Within r2SCAN-D4//ωB97X-D3(BJ), electron-impact dissociative attachment of WCl4(OH) gas forming WCl3(OH) and Cl⁻ (remark: not checked against measurements) is found to have a thermochemical threshold energy at 0 K of -0.18 eV.
Within r2SCAN-D4//ωB97X-D3(BJ), the gas-phase dissociative electron attachment e⁻ + Si(iBu)Cl2 → Si(iBu)Cl⁻ + Cl (remark: not checked against measurements) is found to have a thermochemical threshold energy at 0 K of 2.59 eV.
Within r2SCAN-D4//ωB97X-D3(BJ), the gas-phase dissociative ionization e⁻ + 4-FC6H4NH2 → C6H5FN⁺ (SMILES [NH]c1ccc(F)cc1) + H + 2 e⁻ (parent molecule: 4-fluoroaniline) is found to have a thermochemical threshold energy at 0 K of 11.64 eV.
Within PBE0-D3(BJ)//ωB97X-D3(BJ), the gas-phase DEA reaction SOF3 + e⁻ → SF3⁻ + O (remark: not checked against measurements) is found to have a thermochemical threshold energy at 0 K of 1.25 eV.
Within PBE0-D3(BJ)//ωB97X-D3(BJ), the gas-phase dissociative ionization e⁻ + Ir(MeCp)(C2H4)2 → Ir(MeCp)(C2H4)⁺ + C2H4 + 2 e⁻ (remark: not checked against measurements) is found to have a thermochemical threshold energy at 0 K of 8.82 eV.
the gas-phase electron-impact dissociative ionization e + GeHF2 → GeF2⁺ + H + 2e was studied in PBE0-D3(BJ)//ωB97X-D3(BJ) (remark: not checked against measurements), where its thermochemical threshold energy at 0 K equals 12.46 eV.
the gas-phase ion-pair formation e⁻ + IrCp(CO)(PMe3) → Ir(CO)(PMe3)⁺ + Cp⁻ + e⁻ was studied in r2SCAN-D4//ωB97X-D3(BJ) (remark: not checked against measurements), where its thermochemical threshold energy at 0 K equals 8.85 eV.
the gas-phase dissociative ionization e⁻ + PhNMe2 → Ph + NMe2⁺ + 2 e⁻ (parent molecule: N,N-dimethylaniline) was studied in B2GP-PLYP-D3(BJ)//ωB97X-D3(BJ) (remark: this method's mean absolute error is over its lab check's limit; a ground state's spin is unsure; the ion is taken intact, though it has a lower isomer), where its thermochemical threshold energy at 0 K equals 12.80 eV.